freestanding Hf0.5Zr0.5O2 membrane with (101) faces and 6 cation layers, derived from the tetragonal P42/nmc polymorph, indexed on a 3.6 × 3.6 × 5.2 Å cell, Hf and Zr in alternate planes, bare, doped with 1 Ta for Hf and 1 N for O per 45 Å² cell, dopants in the second cation layer
functional: r2SCAN+rVV10
remark: not checked against measurements; the doped film is only metastable
mean effective co-ordination number of tantalum: 6.3
average bond length d_avg at the Ta site: 2.039 angstrom
mean QTAIM charge of Ta: 2.92 e
mean cation-only coordination number of N: 4
average bond length d_avg at the N site: 2.130 angstrom
mean QTAIM charge of N: -1.62 e